Simulation summary

At the r2SCAN on r2SCAN+rVV10 geometries level, a surface Ga atom (bonded to 3 O, and to N of the adsorbate; 0.1 Å below the adsorbate-free surface's top heavy atom; one of 2 alike) beside intact adsorbed SiMe2(NMe2)2 on clean β-Ga2O3(010) slab (coverage 0.73 per nm²) (remark: the surface is metastable, as it has a lower form; at best metastable, as a reacted form is lower) shows a Bader charge of Ga (ground state) of 1.83 e and a Bader charge of Ga (with the core hole, counting its charge) of 2.20 e.